When the aqueous oxidation of the In-N bond of In(OH)2(H2O)-NH2 (a cluster model of InN) by Br2 (3 further explicit waters, etchant at 1 mol/L, multistep oxidation) is calculated with ωB97M-V/C-PCM//B3LYP-D4 (remark: this method missed its lab check; includes the metal's uptake of water; the metal may hold too few waters), the Gibbs energy of the first intermediate relative to the separated reactants (with the bond whole and no new group other than water on the metal, 25 °C) is -14.4 kJ/mol, the Gibbs energy of the second intermediate relative to the separated reactants (with the bond whole and no new group other than water on the metal after the oxidant has split, 25 °C) is -48.3 kJ/mol, the Gibbs energy of the third activated complex (In-Br bond forming) minus the summed Gibbs energies of the individual reactants at 25 °C is -22.0 kJ/mol, the Gibbs energy of the third intermediate relative to the separated reactants (with the bond whole and a new group other than water on the metal after the oxidant has split, 25 °C) is -55.7 kJ/mol, the ΔG(TS4) vs. separated reactants (In–N cleavage, 25 °C) is -21.2 kJ/mol and the product-complex free energy at 25 °C, referenced to the free reactants is -86.3 kJ/mol.
When the oxidation by aqueous H$_{2}$O$_{2}$ of the Si–Si bond in silicon modeled as a SiH$_{2}$(OH)–Si(SiH$_{3}$)$_{3}$ cluster (multistep oxidation in 1 M etchant with 3 extra explicit solvent waters) is calculated with ωB97M-V/SMD//B3LYP-D4 (remark: this method missed its lab check; a structure keeps a stray imaginary mode), the G$_{rel}$ of the 1st intermediate (adduct, T = 25 °C, referenced to separated reactants) is 70.8 kJ/mol.
We ran PBE0-D3(BJ)/SMD//B3LYP-D4 on hydrolytic cleavage of the silicon–oxygen bond of the SiO$_{2}$ model compound Si(OSiH$_{3}$)$_{2}$Cl-OSiH$_{3}$ facilitated by aqueous H$_{3}$PO$_{4}$ (3 additional explicit H₂O, etchant at 1 mol L⁻¹, associative reaction path) (remark: this method missed its lab check; a structure keeps a stray imaginary mode) and found that its G$_{rel}$ of the 1st intermediate (adduct, T = 25 °C, referenced to separated reactants) is 45.6 kJ/mol.